Computed values

Q: What does r2SCAN+D3(BJ) give for the (100) surface of Rb2SnO2 [P212121] (11.8 Å film)?
A: The ionization energy is 3.09 eV.

Task: estimate the DFT-PBE result for a (100) slab of VO₂ (about 9 Å thick, with Se for the outermost O).
Answer: WF 5.20 eV

Task: estimate the DFT-PBEsol result for BaTaO₃ [Pm3̄m].
Answer: cell volume per atom 13.5 Å³/atom

Q: What does PET-OMat-S (machine-learned potential) give for In₆Se₃Te₂S [Cm] (remark: doubtful: it includes the strain energy of another functional's geometry)?
A: The ΔE_f is -0.45 eV per atom.

Task: estimate the PET-OMAD-S+D3(BJ) (machine-learned potential) result for a 2D slab of W₃S₃TeSe₂ [Cm] (1 layer).
Answer: ΔE_f -0.52 eV per atom

Q: What does GFN1-xTB (tight binding) give for O(C) in Si₇C [P4̄m2] (1 in 4)?
A: The N(E) within ~0.4 eV of E_F is 0.057 states/eV per atom.

Q: What does DFT-PBE give for the (111) surface of Ni [Fm-3m] (8.0 Å film)?
A: The N(E) within ~0.2 eV of E_F is 1.700 states/eV per atom, the spin polarization ratio near the Fermi energy is -80.05 % and the maximum site-projected spin moment is 0.714 Bohr magnetons.

Task: estimate the DFT-r2SCAN result for the (110) surface plane of FeCo₂Pt [Pmmm] (8.4 Å film) (remark: doubtful: it includes the strain energy of another functional's geometry).
Answer: E_surf 1.89 J m⁻²

Q: What does DFT-PBEsol give for a 2D slab of Sn₂Ge₂S₄TeSe₃?
A: The alloy formation energy referenced to the corresponding SnGeS₂Se₂ and SnGeS₂Te₂ sheets is 15.85 meV per atom.

Task: estimate the r2SCAN+D3(BJ) result for a 2D slab of GaS [R3̄m] (1 layer).
Answer: ionization energy 6.48 eV
As measured, GaS (P63/mmc) has an ionisation energy of 6.5 eV.

Q: What does DFT (LDA) give for the (010) surface plane of TiO₂ [Pnma] (5.5 Å film)?
A: The average nearest-neighbor distance ⟨d_NN⟩ is 1.796 Å, the geometric slab thickness excluding atomic radii is 4.917 Å and the shortest nearest-neighbor distance is 1.791 Å.

Task: estimate the DFT-r2SCAN result for a 2D slab of 2H-WTe₂ (4 layers).
Answer: CBM depth below vacuum 3.73 eV